β-Si3N4(0001) passivated by 6.0 NH2 and 6.0 NH per nm², etch step (*N)SiF3 + HF(g) → *NH + SiF4(g) (HF breaking the last Si-N back bond; once the site has reacted with 2 HF; the site also has a dative bond), 1.50 nm² cell by ωB97M-V//r²SCAN+rVV10 with a CCSD(T) cluster correction (remark: not checked against measurements; other bonds change too; the by-product is still bonded; the reference surface relaxed to a lower form) → reaction energy (from the separated reactants to the adsorbed products, before desorption) -1.34 eV, desorption energy of the gaseous product 0.65 eV
the reaction CH3CH2CH* → CH3CH2C* + H* on Rh(100) by RPBE//rev-vdW-DF2 (remark: not checked against measurements) → reaction energy (each species adsorbed separately) -0.70 eV
HCOOH* → HCOO* + H* on Mo(321) precovered with 6.3 Br/nm², 1.11 nm² cell by r²SCAN+rVV10//rev-vdW-DF2 (remark: not checked against measurements) → reaction energy (each species adsorbed separately) -1.03 eV
the reaction CH2CCHNCH2* → CH2CCHNCH* + H* on Al/Cu-terminated θ-CuAl2(101) by RPBE//rev-vdW-DF2 (remark: not checked against measurements) → reaction energy (each species adsorbed separately) 0.49 eV
elementary step Ru(CH3CH(CH2)CH3)Cl3* + H* → RuCl3* + CH3CH(CH3)CH3* over RuAl(110) with mixed Al/Ru termination by optB88-vdW//rev-vdW-DF2 (remark: this method puts whole depositions too far uphill) → reaction energy (each species adsorbed separately) 0.46 eV
elementary step Al(CH3CH(CH2)CH3)2(a) + CuI(a) → Al(CH3CH(CH2)CH3)2I(a) + Cu(a) on Al/Cu-terminated η2-CuAl (001) (axes b < c < a) by optB88-vdW//rev-vdW-DF2 (remark: this method puts whole depositions too far uphill) → reaction energy (each species adsorbed separately) 0.25 eV
BPSG dielectric containing three boron and two phosphorus atoms per 14 silicon atoms (represented by Si28B6P4O75), reaction Si-O + H2S → Si-SH + H-O of one molecule with one Si-O bond, at one 1.62 Å bond picked as typical, with the attacked Si bonded to 4 O, and the leaving O to 2 Si at an angle of 143° to the bond by PBE0-D3(BJ) on r²SCAN+rVV10 geometries (remark: the same calculation in r2SCAN+rVV10 missed its lab check on reaction energies; the glass is a bond-switching model) → reaction energy (from the free gas and the empty glass, negative if favourable) 1.58 eV
reaction Ni(Me-amd)2* + H* → Ni(Me-amd)* + HMe-amd* on Al-terminated Ni2Al3(10-11), HMe-amd: N,N'-dimethylacetamidine, Me-amd: N,N'-dimethylacetamidinate by optB88-vdW//rev-vdW-DF2 (remark: this method puts whole depositions too far uphill) → reaction energy (each species adsorbed separately) -0.59 eV
(101) face of α-cristobalite (SiO2) bearing 4.9 single silanols (≡Si–OH) per square nanometre, reaction O-SiH2I* + H2O2 → O-SiHI(OH)* + H2O (oxidant's insertion; following O-H* + SiH2I2 → O-SiH2I* + HI; the grafted Si is bonded to one O of the surface), 1.63 nm² cell by HSE06-D3(BJ)//r²SCAN+rVV10 (remark: not checked against measurements; other bonds change too) → reaction energy (from the separated reactants to the separated products) -4.95 eV, reaction energy (from the separated reactants to the adsorbed products, before desorption) -5.65 eV, desorption energy of the gaseous product 0.70 eV
surface reaction H2O* + Br* → HBr* + OH* on an Mo/Si-terminated tetragonal MoSi2(110) slab by r²SCAN+rVV10//rev-vdW-DF2 (remark: not checked against measurements) → reaction energy (each species adsorbed separately) 0.92 eV
H2(a) → 2 H(a) over Ru(0001) predosed with Cl to 6.9 atoms/nm², 1.02 nm² cell by RPBE//rev-vdW-DF2 (remark: not checked against measurements) → reaction energy (each species adsorbed separately) -0.22 eV
Si(100)-(2×1), with one H on each dimer atom, etch step (*Si)2(*SiH)SiH + H2O2(g) → (*Si)(*SiH)SiH(OH) + *Si(OH) (H2O2 breaking the Si-Si back bond; biaxially strained by -2%), 1.14 nm² cell by rev-vdW-DF2//r²SCAN+rVV10 (remark: not checked against measurements) → reaction energy (from the separated reactants to the product) -3.72 eV
decomposition of adsorbed C2H5 to adsorbed C2H4 and adsorbed H on silicon-terminated HfSi(210) (indexed with b < c < a) by rev-vdW-DF2 (remark: not checked against measurements) → reaction energy (each species adsorbed separately) 0.16 eV
clean (0001) face of hexagonal-phase La2O3, ligand transfer O* + SOCl2 → O-SOCl* + Cl*, which hands Cl to a top La atom (originally bonded to 6 O), 1.20 nm² cell by HSE06-D3(BJ)//r²SCAN+rVV10 (remark: not checked against measurements; the ligand ends on another atom) → reaction energy (from the separated reactants to the product, at the best site found) -3.37 eV
elementary reaction Co(acac)3(ads) → Co(CH3C(O)CHC(CH2)O)(acac)2(ads) + H(ads) on the Co(0001) surface, acac: acetylacetonate by rev-vdW-DF2 (remark: this method puts whole depositions too far uphill) → reaction energy (each species adsorbed separately) -0.24 eV
C6H6(ads) → CHCHCHCHCHCH(ads) on Pt(111) by rev-vdW-DF2 (remark: not checked against measurements) → reaction energy (each species adsorbed separately) 0.99 eV
the reaction ZrCp2Cl* + AlH3Cl* → ZrHCp2Cl* + AlH2Cl* on Al-terminated D023-ZrAl3(110) by r²SCAN+rVV10//rev-vdW-DF2 (remark: this method puts whole depositions too far uphill) → reaction energy (each species adsorbed separately) -0.58 eV
the reaction Ni(tmeda)Cl2* → NiCl2* + tmeda* on Al-terminated NiAl(100), tmeda: tetramethylethylenediamine by rev-vdW-DF2 (remark: this method puts whole depositions too far uphill) → reaction energy (each species adsorbed separately) 0.00 eV
reaction Ir(MeCp)(chd)* → Ir(cyclo[C(CH2)CHCHCHCH])(chd)* + H* on Ir(100), chd: 1,3-cyclohexadiene by optB88-vdW//rev-vdW-DF2 (remark: this method puts whole depositions too far uphill; an adsorbate's ring lies on the surface, and has nearly left its metal) → reaction energy (each species adsorbed separately) -1.29 eV
amorphous Si2N2O with 1.7 × 10¹⁴ NH2/cm², 3.4 × 10¹⁴ OH/cm² and 3.4 × 10¹⁴ NH/cm², etch step (*NH)2(*O)Si(OH) + H2O(g) → (*NH)2Si(OH)2 + *OH (H2O breaking the Si-O back bond), at the Si that starts bonded to O at 1.62, O at 1.66, N at 1.70 and N at 1.73 Å, whose 1.66 Å bond breaks, 1.18 nm² cell by HSE06-D3(BJ)//r²SCAN+rVV10 (remark: not checked against measurements; its edge-sharing tetrahedra may be unusually reactive; one patch of a glass that a learned potential made; one site of one small amorphous model; the surface is metastable, as it has a lower form) → reaction energy (from the separated reactants to the product) -0.41 eV
elementary step MoI* + H* → Mo* + HI* on Mo5Si3(110) with Si termination by rev-vdW-DF2 (remark: this method puts whole depositions too far uphill) → reaction energy (each species adsorbed separately) 2.60 eV
bare (001) surface of monoclinic WO3, etch step *OH + *OH → *O + H2O(g) (H2O forming from OH and a neighbouring OH; once the site has reacted with 2 HF), 1.08 nm² cell by RPBE//r²SCAN+rVV10 (remark: not checked against measurements; other bonds change too; the initial surface may have a lower form) → reaction energy (to the separated products, at the best site found) -0.28 eV
amorphous phase of Al3O3N, reaction Al-N + HCl → Al-Cl + H-N of one molecule with one Al-N bond, at one 1.97 Å bond picked as typical, with the attacked Al bonded to 3 O and 2 N, and the leaving N to 4 Al at angles of 88°, 98° and 124° to the bond by PBE0-D3(BJ) on r²SCAN+rVV10 geometries (remark: the same calculation in r2SCAN+rVV10 missed its lab check on reaction energies; a learned potential made the glass; other bonds change too; the search is unsure in glasses with a metal; the molecule falls apart with no barrier) → reaction energy (from the free gas and the empty glass, negative if favourable) 1.74 eV
SiH3Cl(ads) → SiH3(ads) + Cl(ads) on TaSi2(10-12) (Si termination, Si precoverage 11.8 nm⁻²), 1.53 nm² cell by r²SCAN+rVV10//rev-vdW-DF2 (remark: not checked against measurements) → reaction energy (each species adsorbed separately) -1.31 eV
hydroxylated wurtzite ZnO(0001), with 5.6 bridging OH per nm², reaction OH* + N2H4 → NHNH2* + H2O (surface group's replacement), 1.08 nm² cell by ωB97M-V//r²SCAN+rVV10 (remark: not checked against measurements; the polar slab has an unscreened field) → reaction energy (from the separated reactants to the separated products, at the best site found) -0.32 eV
Ge(110), with one H on each top Ge atom, etch step (*Ge)GeF3 + F(g) → *Ge• + GeF4(g) (F• breaking the last Ge-Ge back bond; once the site has reacted with 2 HF), 1.36 nm² cell by HSE06-D3(BJ)//r²SCAN+rVV10 (remark: not checked against measurements) → reaction energy (from the separated reactants to the separated products) -3.16 eV, reaction energy (from the separated reactants to the adsorbed products, before desorption) -3.48 eV, desorption energy of the gaseous product 0.31 eV
CH3C* → CH3* + C* on Co/Si-terminated CoSi2(110) by r²SCAN+rVV10//rev-vdW-DF2 (remark: not checked against measurements) → reaction energy (each species adsorbed separately) 0.72 eV
elementary step SiH2I2* → SiHI2* + H* on the Si termination of NbSi2(10-12) at 6.5 nm⁻² Br precoverage, 1.53 nm² cell by optB88-vdW//rev-vdW-DF2 (remark: not checked against measurements; the surface itself rearranges; the layer rearranges into a higher form than its reference, and a lower one may exist) → reaction energy (each species adsorbed separately) 0.32 eV
Ta(CH3O)2(NH2)* → Ta(CH3O)2* + NH2* on the N-terminated ε-TaN(10-11) surface by rev-vdW-DF2 (remark: this method puts whole depositions too far uphill) → reaction energy (each species adsorbed separately) -0.45 eV
the reaction HCHO* → HCO* + H* on Si/Ti-terminated Ti5Si3(0001) by r²SCAN+rVV10//rev-vdW-DF2 (remark: not checked against measurements; run without spin, with rev-vdW-DF2's change with spin added; the program warned about an electronic state) → reaction energy (each species adsorbed separately) -1.24 eV
amorphous phase of Al2SiO5, reaction Al-O + HBr → Al-Br + H-O of one molecule with one Al-O bond, lowest found in a search over such bonds by r²SCAN+rVV10 (remark: this method missed its lab check on reaction energies; a learned potential made the glass; the search is unsure in glasses with a metal) → reaction energy (from the free gas and the empty glass, negative if favourable) -0.88 eV
SiH3Cl* → SiH2Cl* + H* step on Co/Si-terminated CoSi(100) carrying 2.6 preadsorbed acetylacetonate (acac) ligands per nm², 1.56 nm² cell, acac: acetylacetonate by rev-vdW-DF2 (remark: not checked against measurements) → reaction energy (each species adsorbed separately) -0.46 eV